Ag2Cu3 (P42/m, tetragonal), Cd incorporated on the Cu sublattice (Cd_Cu) (next to 6 Ag and 6 Cu), substituted fraction x = 1/18
functional: HISS
average DOS within approximately ±0.4 eV of the Fermi level: 0.225 states/eV per atom